Q: What does r2SCAN on HSE06 geometries give for Ga-site Mg paired with O-site C in beta-Ga$_2$O$_3$ [C2/m] (charge +2, spin 1/2, on the O site with 3 Ga at a mean 1.91 Å and the Ga site with 6 O at a mean 2.00 Å, about C1 symmetry, nucleus: Ga with 3 O at 1.81 to 1.86 Å and 1 C at 2.01 Å, 2.01 Å from the atom with the most spin) (remark: the isotropic part lacks core polarization; in a test radical the isotropic part was over 25% off the all-electron value)?
A: The isotropic ⁶⁹Ga hyperfine coupling a is 41.8 MHz and the axial ⁶⁹Ga hyperfine coupling b (A∥ = a + 2b) is 15.3 MHz.

Task: estimate the DD-PBE0 on HSE06 geometries result for As-site Te paired with As-site O in GaAs (charge +1, spin 1/2, about C1 symmetry, nucleus: Ga with 4 As at 2.45 Å, 4.05 Å from the atom with the most spin, the higher in isotropic coupling's size of 2 such) (remark: this charge is never the stable one; the isotropic part lacks core polarization).
Answer: isotropic ⁶⁹Ga hyperfine coupling a 119 MHz and axial ⁶⁹Ga hyperfine coupling b (A∥ = a + 2b) 5.11 MHz

Task: estimate the PBEsol on HSE06 geometries result for Sr on Ga's site in wurtzite GaN [P63mc] (charge +1, spin 1, about Cs symmetry, nucleus: Ga with 4 N at 1.91 to 1.99 Å, 1.99 Å from the atom with the most spin, mean of 2 alike) (remark: the isotropic part lacks core polarization).
Answer: isotropic ⁶⁹Ga hyperfine coupling a -27.6 MHz and axial ⁶⁹Ga hyperfine coupling b (A∥ = a + 2b) -1.04 MHz